Calculated properties

## bulk GaSb (F-43m) in which Ge substitutes for 6.25% of the Sb (N_Ge = 1.1×10²¹ cm⁻³), neutral dopants in a periodic supercell, lattice constants fixed at the undoped r2SCAN+rVV10 values, without SOC
TASK on r²SCAN geometries results
remark: the same calculation in HSE06 missed its lab check
computed change in the band gap (undoped host with as many holes in jellium): 0.002 eV
rise of the absorption edge (undoped host with as many holes in jellium): 0.732 eV
optical effective mass (undoped host with as many holes in jellium): 0.336 m_e
unscreened plasma energy (undoped host with as many holes in jellium): 2.12 eV

## iodine-doped P6₃mc ZnO with 1.39% substitution on the oxygen sublattice (5.9×10²⁰ dopant atoms/cm³), neutral dopants arranged periodically, fixed undoped r2SCAN cell, without spin-orbit interaction
LAK on r²SCAN geometries results
remark: the same calculation in HSE06 missed its lab check
computed change in the band gap (undoped host with as many electrons in jellium): -0.004 eV
rise of the absorption edge (undoped host with as many electrons in jellium): 0.920 eV
optical effective mass (undoped host with as many electrons in jellium): 0.398 m_e
unscreened plasma energy (undoped host with as many electrons in jellium): 1.43 eV

## cubic SrTiO3 (Pm-3m) doped with Y on 3.7% of the Sr sites (6.2×10²⁰ cm⁻³), neutral dopants arranged periodically, fixed undoped r2SCAN cell, without spin-orbit interaction
LAK on r²SCAN geometries results
remark: the same calculation in HSE06 missed its lab check; forms that distort the whole host were lower
computed change in the band gap (undoped host with as many electrons in jellium): 0.053 eV
optical effective mass (undoped host with as many electrons in jellium): 0.750 m_e
unscreened plasma energy (undoped host with as many electrons in jellium): 1.07 eV

## Si-doped InSb (F-43m, 2.3×10²⁰ cm⁻³, 1.56% of In sites substituted), neutral dopants in a periodic supercell, lattice constants fixed at the undoped r2SCAN+rVV10 values, without SOC
r²SCAN results
remark: the same calculation in HSE06 missed its lab check
computed change in the band gap (undoped host with as many electrons in jellium): -0.001 eV

## Ge-doped BP (F-43m, 6.7×10²⁰ cm⁻³, 1.56% of P sites substituted), neutral dopants arranged periodically, fixed undoped r2SCAN cell, without spin-orbit interaction
HSE06 on r²SCAN geometries results
remark: this method missed its lab check
computed change in the band gap (undoped host with as many holes in jellium): -0.015 eV
optical effective mass (undoped host with as many holes in jellium): 0.394 m_e
unscreened plasma energy (undoped host with as many holes in jellium): 1.53 eV

## AlSb (F-43m) with Mg on 3.12% of the Al sites (5.4×10²⁰ cm⁻³), periodic array of neutral dopants, at the undoped r2SCAN+rVV10 lattice, no spin-orbit coupling
r²SCAN results
remark: the same calculation in HSE06 missed its lab check
computed change in the band gap (undoped host with as many holes in jellium): 0.017 eV
optical effective mass (undoped host with as many holes in jellium): 0.419 m_e
unscreened plasma energy (undoped host with as many holes in jellium): 1.33 eV

## Si-doped GaP (F-43m, 3.9×10²⁰ cm⁻³, 1.56% of Ga sites substituted), neutral dopants arranged periodically, fixed undoped r2SCAN cell, without spin-orbit interaction
r²SCAN results
remark: the same calculation in HSE06 missed its lab check
computed change in the band gap (undoped host with as many electrons in jellium): -0.004 eV

## Zn-doped AlAs (F-43m, 6.8×10²⁰ cm⁻³, 3.12% of Al sites substituted), neutral dopants arranged periodically, fixed undoped r2SCAN cell, without spin-orbit interaction
HSE06 on r²SCAN geometries results
remark: this method missed its lab check
computed change in the band gap (undoped host with as many holes in jellium): 0.004 eV
optical effective mass (undoped host with as many holes in jellium): 0.529 m_e
unscreened plasma energy (undoped host with as many holes in jellium): 1.33 eV